Calculated properties

| compound | case | functional | remark | result |
|---|---|---|---|---|
| bare α-quartz SiO2(0001), closed by siloxane bridges | etch step (*O)4Si + HF(g) + H2O(g) → (*O)3SiF + *OH + H2O(g) (HF breaking the Si-O back bond, with H2O as the proton's relay), simulation cell of 1.44 nm² | HSE06-D3(BJ)//r²SCAN+rVV10 | not checked against measurements | ΔE$_{ads}$ of the co-adsorbed reactant pair (negative if favorable) -0.76 eV; net energy change from separated reactants to separated products at the best site located -1.00 eV |
| (2×1)-reconstructed Si(100) carrying one H on every dimer atom | etch step (*Si)2(*SiH)SiH + H2O(g) + NH3(g) → (*Si)2(*SiH)Si(OH) + H2(g) + NH3(g) (H2O replacing H, with NH3 as the proton's relay), surface area of 1.18 nm² per cell | r²SCAN+rVV10 | not checked against measurements | pre-reaction coadsorption energy of both molecules, negative when bound -0.69 eV; overall reaction energy, separated reactants to separated products -0.59 eV; ΔE$_{rxn}$ (separated reactants → adsorbed products, before desorption) -0.97 eV; energy required to desorb both product molecules into the gas phase 0.38 eV |